DFT results

ZrCl4 on partially silylated alpha-cristobalite SiO2(101) with 2.4 OSiMe3 and 2.4 OH per nm², coverage 0.61 per nm², intact | r²SCAN+rVV10 (remark: not checked against measurements; distant slab atoms move, so it may depend on the cell's size; one of several forms of this termination) | adsorption energy (negative if bound) -0.99 eV